{"formula": "orthorhombic Zr5Ge2Si2", "sg": "Cmce, No. 64", "xc": "r2SCAN meta-GGA", "imaginary part of the interband dielectric function at 0.5 eV": 55, "imaginary part of the interband dielectric function at 0.75 eV": 31, "imaginary part of the interband dielectric function at 1 eV": 29, "imaginary part of the interband dielectric function at 1.25 eV": 26, "imaginary part of the interband dielectric function at 1.5 eV": 22, "imaginary part of the interband dielectric function at 2 eV": 17}
{"formula": "LaNb2N3", "sg": "Immm", "xc": "r2SCAN meta-GGA", "imaginary part of the interband dielectric function at 3 eV": 11, "imaginary part of the interband dielectric function at 5 eV": 6.1}
{"formula": "tetragonal Rh6PdPt intermetallic", "sg": "P4/mmm, No. 123", "xc": "r2SCAN meta-GGA", "imaginary part of the interband dielectric function at 0.5 eV": 154, "imaginary part of the interband dielectric function at 0.75 eV": 80, "imaginary part of the interband dielectric function at 1 eV": 61, "imaginary part of the interband dielectric function at 1.25 eV": 51, "imaginary part of the interband dielectric function at 1.5 eV": 40, "imaginary part of the interband dielectric function at 2 eV": 28}
{"formula": "monoclinic La2Cu7In3 intermetallic", "sg": "P2/m, No. 10", "xc": "r2SCAN meta-GGA", "imaginary part of the interband dielectric function at 3 eV": 8.7, "imaginary part of the interband dielectric function at 5 eV": 8.3}
{"formula": "hexagonal Zr2PTe", "sg": "P6_3/mmc, No. 194", "xc": "r2SCAN meta-GGA", "imaginary part of the interband dielectric function at 3 eV": 9.8, "imaginary part of the interband dielectric function at 5 eV": 11}
{"formula": "orthorhombic LaPt2Zn5 intermetallic", "sg": "Immm, No. 71", "xc": "r2SCAN meta-GGA", "imaginary part of the interband dielectric function at 0.5 eV": 84, "imaginary part of the interband dielectric function at 0.75 eV": 63, "imaginary part of the interband dielectric function at 1 eV": 50, "imaginary part of the interband dielectric function at 1.25 eV": 37, "imaginary part of the interband dielectric function at 1.5 eV": 30, "imaginary part of the interband dielectric function at 2 eV": 15}
{"formula": "tetragonal YCuPH", "sg": "P4/nmm, No. 129", "xc": "r2SCAN meta-GGA", "imaginary part of the interband dielectric function at 0.5 eV": 6.9, "imaginary part of the interband dielectric function at 0.75 eV": 3.8, "imaginary part of the interband dielectric function at 1 eV": 2.9, "imaginary part of the interband dielectric function at 1.25 eV": 14, "imaginary part of the interband dielectric function at 1.5 eV": 17, "imaginary part of the interband dielectric function at 2 eV": 16}
{"formula": "Sc4AuInC2", "sg": "P-6m2", "xc": "r2SCAN meta-GGA", "imaginary part of the interband dielectric function at 3 eV": 9.8, "imaginary part of the interband dielectric function at 5 eV": 6.3}
{"formula": "tetragonal MgHf3Pd4 intermetallic", "sg": "P4/mmm, No. 123", "xc": "r2SCAN meta-GGA", "imaginary part of the interband dielectric function at 0.5 eV": 87, "imaginary part of the interband dielectric function at 0.75 eV": 33, "imaginary part of the interband dielectric function at 1 eV": 20, "imaginary part of the interband dielectric function at 1.25 eV": 11, "imaginary part of the interband dielectric function at 1.5 eV": 9.3, "imaginary part of the interband dielectric function at 2 eV": 6.3}
{"formula": "orthorhombic ScIrAl intermetallic", "sg": "Pnma, No. 62", "xc": "r2SCAN meta-GGA", "imaginary part of the interband dielectric function at 3 eV": 16, "imaginary part of the interband dielectric function at 5 eV": 8.2}
{"formula": "monoclinic Sn6AsTe3Se2", "sg": "C2/m, No. 12", "xc": "r²SCAN+rVV10", "imaginary part of the interband dielectric function at 3 eV": 17, "imaginary part of the interband dielectric function at 5 eV": 3.2}
{"formula": "tetragonal dysprosium manganese silicide (DyMn2Si2)", "sg": "I4/mmm, No. 139", "xc": "r2SCAN meta-GGA", "imaginary part of the interband dielectric function at 3 eV": 13, "imaginary part of the interband dielectric function at 5 eV": 8.0}
{"formula": "trigonal Sc4CNS2", "sg": "P-3m1, No. 164", "xc": "r2SCAN meta-GGA", "imaginary part of the interband dielectric function at 0.5 eV": 10, "imaginary part of the interband dielectric function at 0.75 eV": 2.7, "imaginary part of the interband dielectric function at 1 eV": 0.01, "imaginary part of the interband dielectric function at 1.25 eV": 0.06, "imaginary part of the interband dielectric function at 1.5 eV": 1.4, "imaginary part of the interband dielectric function at 2 eV": 7.2}
{"formula": "rhombohedral zinc fluoride (ZnF3)", "sg": "R-3c, No. 167", "xc": "r2SCAN meta-GGA", "imaginary part of the interband dielectric function at 3 eV": 0.39, "imaginary part of the interband dielectric function at 5 eV": 0.17}
{"formula": "orthorhombic Sr3Pt2Al9 intermetallic", "sg": "Immm, No. 71", "xc": "r2SCAN meta-GGA", "imaginary part of the interband dielectric function at 3 eV": 13, "imaginary part of the interband dielectric function at 5 eV": 5.9}
{"formula": "hexagonal Y2ScAl6 intermetallic", "sg": "P6/mmm, No. 191", "xc": "r2SCAN meta-GGA", "imaginary part of the interband dielectric function at 3 eV": 19, "imaginary part of the interband dielectric function at 5 eV": 7.0}